First-principles data

formula  case  functional  remark  result
w-Al0.67Sc0.33N(0001) capacitor (Rh(111) electrodes, shorted, V = 0)  8 cation planes thick, ordered alloy with zigzag chains of the rarer cation, fcc Rh strained to fit the film, abrupt single-domain model, polarized from bottom to top, with one N moved from the film's outermost layer into the electrode at the bottom interface, one per 83 Å², neutral cell  LDA on r2SCAN+rVV10 geometries  not checked against measurements  energy cost of moving the N atom from the film into the electrode 2.18 eV
shorted thin-film capacitor of wurtzite-structured Al0.67Sc0.33N(0001) with Ta-terminated TaN(111) as top and bottom electrodes  8 cation planes thick, ordered alloy with zigzag chains of the rarer cation, rock-salt TaN strained to fit the film, abrupt single-domain model, polarized from bottom to top, with one N moved from the film's outermost layer into the electrode at the bottom interface, one per 55 Å², neutral cell  r2SCAN+rVV10  not checked against measurements; the electrode is strained by up to 5.4%; an electrode reconstructed  energy cost of moving the N atom from the film into the electrode 1.16 eV; Bader electron transfer from the defect to the bottom electrode atoms -0.95; ΔN_e (Bader, defect to top electrode's own atoms) 0.05; QTAIM charge of the moved N -1.69 e; penetration depth of the moved N into the electrode, measured from its first metal plane 1.31 Å